First-principles data

| compound | system | method | remark | result |
|---|---|---|---|---|
| WF6 adsorbed on Ir(111)-(2×2)-O with 0.25 ML O in fcc hollows | 0.98 intact molecules per nm² | vdW-DF2 | partly dissociated, with a bond stretched by over 18%; a bond of the surface opens | shortest bond from adsorbate W to surface O 1.82 Å |
| WOCl4 adsorbed on the hydroxylated α-Al2O3 (0001) surface (15.3 bridging OH nm⁻²) | 0.73 intact molecules per nm² | r2SCAN+rVV10 | a bond of the surface opens | shortest bond from adsorbate W to surface O 2.01 Å; shortest hydrogen bond (O-H···O, from the surface's H to the acceptor) 1.86 Å; largest change in W-Cl bond length on adsorption 0.175 Å; largest change in W-O bond length on adsorption 0.030 Å |